DFT results

According to HSE, In on Sn's site next to Sb on Sn's site in rutile SnO2 [P42/mnm] (charge +1, spin 1/2, about Cs symmetry, nucleus: Sn with 6 O at 2.01 to 2.17 Å, 2.17 Å from the atom with the most spin) (remark: the isotropic part lacks core polarization) has a smallest-magnitude principal value of the ¹¹⁹Sn hyperfine tensor of 93.5 MHz, a ¹¹⁹Sn hyperfine A-tensor eigenvalue with the second-largest absolute value of 100 MHz and a largest-magnitude ¹¹⁹Sn A-tensor principal component of 113 MHz.